Simulation summary

Formula; System; Functional; Remark; Result
Co(CH2CHCH2)(CO)3 + H → Co(CO)3 + CH3CHCH2 reaction with all species adsorbed on Co(0001); -; RPBE//rev-vdW-DF2; a ligand is bound by another atom than usual; Ea relative to separately adsorbed reactants 1.16 eV
H-covered diamond(111); neutral N atom on C's site, in-plane supercell area of 0.88 nm²; rev-vdW-DF2//r²SCAN+rVV10; "r2SCAN+rVV10 missed its lab check; a carrier lies partly on the slab's underside; a state is metallic, and so sensitive to the k-mesh; may include the trapping of the dopant's carrier"; "segregation energy from the eighth atomic layer to the top atomic layer (negative if favourable) -0.51 eV; segregation energy from the eighth atomic layer to the fourth atomic layer (negative if favourable) -0.05 eV; segregation energy from the eighth atomic layer to the top atomic layer, with that site's H gone to the gas as ½ H2 (negative if favourable) -2.76 eV"
heavily Zn-doped Si3Ge (P-4m2) with 2.08% substitution on the Si sublattice (7.5×10²⁰ cm⁻³); long-range-ordered alloy, q = 0 dopant with periodic images, nearest neighbors 2 Si and 2 Ge, r2SCAN lattice of the undoped host, site point group mm2, no SOC; TASK on r²SCAN geometries; "not checked against measurements; another form is close in energy, and other methods may prefer it"; "energy of the VBM above the Fermi level for the undoped host at the same hole concentration, assuming rigid bands 0.479 eV; density of states at the Fermi energy for a rigid-band model of the pristine host with equal hole density 5.3e+21 per eV per cm³"
reaction Al(C2H5)(hfac)* → Al(hfac)* + C2H5* on Al/Cu-terminated η2-CuAl(001) (axes b < c < a); hfac: hexafluoroacetylacetonate; r²SCAN+rVV10//rev-vdW-DF2; this method puts whole depositions too far uphill; ΔE of reaction with adsorbates at infinite separation 0.78 eV
α-quartz SiO2(10-10) with 7.6 vicinal silanols per nm²; "etch step (*O)SiF3 + HF(g) → *OH + SiF4(g) (HF breaking the last Si-O back bond, with a neighbouring group of the surface as the proton's relay; once the site has reacted with 2 HF), simulation cell of 1.31 nm²"; HSE06-D3(BJ)//r²SCAN+rVV10; not checked against measurements; "reactant adsorption energy (negative if bound) -0.56 eV; overall reaction energy at the best site identified (reactants and products both separated) -0.24 eV"
V_O–F complex near the a-SiO2/β-Ga2O3(-201) interface; 1.0 Å inside β-phase Ga2O3 from interface #1; HSE06; "one site in one model; this method missed its lab check"; isotropic hyperfine coupling constant A_iso of the 69Ga nucleus with the most spin density, charge state 0 5914.2 MHz
hexagonal lanthana; F_O-Zr_La complex, charge +1, spin 1/2, on the O site with 6 La at a mean 2.73 Å, about C1 symmetry, nucleus: Zr with 5 O at 2.06 to 2.16 Å, part of the defect and with the most spin; PBEsol on HSE06 geometries; "hardly checked against measurements for such a metal; much of the isotropic part may be the PAW potential's error; the isotropic part is numerically unsure by about 3 MHz; the orbital term is left out, and may be large; the isotropic part lacks core polarization"; isotropic ⁹¹Zr HFCC -46.3 MHz
clean rutile SnO2 (110) surface; ordered monolayer of the phosphonic acid C7H9O3P (R-PO(OH)2 → RPO3H* + H*, R = benzyl, H* on a surface anion), grafting density 3.11 molecules/nm², 2 per simulation cell; optB88-vdW on rev-vdW-DF2 geometries; "this kind of calculation missed its lab check; sensitive to the slab's thickness; such changes were mostly too negative; a proton has passed between the heads, so the equation gives their average form"; work function change upon coating (vacuum level shift, no band bending) -1.54 eV
interstitial hydrogen near the SiO2-on-Si0.5Ge0.5(001) interface, Si0.5Ge0.5 strained to Si; 1.8 Å deep in the amorphous SiO2 measured from interface #1, number of Si bonds 1 for charge +1 e and 1 for charge -1 e; HSE06; "one site in one model; this method missed its lab check"; isotropic hyperfine coupling constant A_iso of the 73Ge nucleus with the most spin density, charge state 0 -114.0 MHz
Ge(001)–HfO2 interface; "Ge atom (bonded to 1 O at 1.86 Å, 1 Cl at 2.11 Å and 2 Ge at 2.45 to 2.49 Å; bonded to the added Cl; 0.8 Å into the Ge from the interface) at a Ge dangling bond (backed by two Ge and one O) with added Cl (charge 0; 0.1 Å into the amorphous HfO2 from the interface) in a stack"; PBEsol ΔSCF on HSE06 geometries; "atoms' shifts narrowly missed their lab check; one small model of the interface"; "Ge 2p XPS chemical shift from the mean binding energy inside the defect-free germanium 0.94 eV; initial-state component of the Ge 2p binding-energy shift, referenced to the average peak position inside the pristine germanium 0.57 eV; final-state contribution to the Ge 2p core-level shift relative to the mean line inside defect-free Ge 0.37 eV"
CH3 adsorbed on Al-terminated RuAl(100) precovered with 2.5 Me-amd per nm²; 1.61 nm² cell, Me-amd: N,N'-dimethylacetamidinate; rev-vdW-DF2; this method missed its lab check on clean surfaces; Ead (negative = bound) -2.39 eV
(30-34)[1-210] symmetric tilt grain boundary in hcp Hf; -; RPBE; not checked against measurements; W_sep 2.81 J/m^2